[r²SCAN] Sr6MgRu2O12 (space group C2/m, No. 12): elastic constant (C11) = 212 GPa, elastic constant (C12) = 79.7 GPa, elastic constant (C13) = 74.6 GPa, elastic constant (C22) = 212 GPa, elastic constant (C23) = 77.5 GPa, elastic constant (C33) = 230 GPa
[r²SCAN] PdAu2Sn4 (space group C2/m, No. 12): elastic constant (C46) = 19.8 GPa
[r2SCAN+rVV10] Nb2PtSe2S4 (space group C2/m, No. 12): elastic constant (C46) = -2.0 GPa
[r²SCAN] calcium pentafluoroaluminate (space group P2_1/c, No. 14): elastic constant (C44) = 48.3 GPa, elastic constant (C55) = 28.7 GPa, elastic constant (C66) = 70.7 GPa, elastic constant (C15) = 4.9 GPa, elastic constant (C25) = 8.9 GPa, elastic constant (C35) = -18.5 GPa
[r²SCAN] Y2Sc3Sn4 (space group P2_1/c, No. 14): elastic constant (C11) = 123 GPa, elastic constant (C12) = 49.6 GPa, elastic constant (C13) = 37.5 GPa, elastic constant (C22) = 129 GPa, elastic constant (C23) = 38.6 GPa, elastic constant (C33) = 152 GPa
[r²SCAN] Cs4UO2(CO3)3 (space group C2/c, No. 15): elastic constant (C44) = 12.8 GPa, elastic constant (C55) = 9.8 GPa, elastic constant (C66) = 12.2 GPa, elastic constant (C15) = -6.3 GPa, elastic constant (C25) = -3.9 GPa, elastic constant (C35) = -5.6 GPa
[r2SCAN+rVV10] C8H22N8NiO10 (space group P-1): elastic constant (C24) = 0.4 GPa, elastic constant (C25) = 0.1 GPa, elastic constant (C26) = -8.8 GPa, elastic constant (C34) = -6.1 GPa, elastic constant (C35) = -6.5 GPa, elastic constant (C36) = 4.9 GPa
[r²SCAN] Mn3RhSe6 (space group R3, No. 146): elastic constant (C15) = 4.0 GPa